First-principles data

formula  symmetry  method  result
Y3Al3Sn2  Cmcm, #63  r2SCAN meta-GGA  per-atom electron population of the occupied Y(4d) states 2.2; occupied Y 4d band center relative to the Fermi level -1.86 eV; per-atom electron population of the occupied Al(3p) states 2.2; occupied Al 3p band center relative to the Fermi level -2.90 eV; per-atom electron population of the occupied Sn(5s) states 1.2; occupied Sn 5s band center relative to the Fermi level -8.09 eV
RbHgBeF6  C2, #5  r2SCAN meta-GGA  effective mass of electrons 24.00 mₑ
CaU3P4  Cmmm, #65  r2SCAN meta-GGA  optical dielectric constant (real part, 633 nm) 6.9; imaginary permittivity ε″ at 633 nm 7.9
Ca2Pt2Au  C2/c, #15  r2SCAN meta-GGA  DOS at EF with SOC 0.30 per eV per atom